Computed values

Calculations on γ-Y2Si2O7 in P2_1/c, monoclinic with DFT-r2SCAN yield a formation enthalpy of -3.50 eV atom⁻¹.
With DFT-r2SCAN, we obtain for a (001)-oriented surface of RbMgBi in P4/nmm, tetragonal an ionization potential of 1.96 eV.
With DFT-r2SCAN, we obtain for a (001)-oriented surface of Li2Ca2ZnGeAs4 in C2/m, monoclinic a WF of 3.89 eV.
With DFT-r2SCAN, we obtain for ZnGa2GeN4 in P-42m, tetragonal a mass density of 6.12 g cm⁻³, an energy above the convex hull of competing phases of 30 meV per atom and a cohesive energy per atom of 4.24 eV atom⁻¹.
Calculations on a (01-12)-oriented surface of Ba4CaO5 in R-3m, rhombohedral with r2SCAN+rVV10 (remark: about 1.4 eV more on a face of like energy) yield an ionisation energy I at the semilocal level of 2.16 eV and an electron affinity χ from a semilocal functional of -0.80 eV.
With r2SCAN+rVV10, we obtain for Ca2Hg5In in Pmmn, orthorhombic a magnetic moment of 0.00 μB/atom.
Calculations on CaCr6Te13O36 in P3, trigonal with DFT-r2SCAN yield a magnetic moment of 0.00 μB/atom.
Calculations on a (100)-oriented surface of SrAgCuSiTe4 in I-4, tetragonal with DFT-r2SCAN yield a γ_surf of 0.24 J m-2.
Calculations on Mo2GeSi3 in P4mm, tetragonal with DFT-r2SCAN yield a computed energy band gap of 0.00 eV.
Calculations on Cu3SbS3 in P2_13, cubic with r2SCAN+rVV10 yield a mass density of 4.68 g cm⁻³, an energy above the convex hull of competing phases of 101 meV per atom and a cohesive energy per atom of 3.70 eV atom⁻¹. In the lab, Cu3SbS3 (skinnerite, P21/c) shows a density of 5.1 g/cm³ (calculated from X-ray cell).
With DFT-r2SCAN, we obtain for KZr3O2N2 in P6_3/mmc, hexagonal a B_0 of 163 GPa.
With DFT-r2SCAN, we obtain for SrSc7As4S4 in R-3m, rhombohedral a formation enthalpy of -1.89 eV atom⁻¹.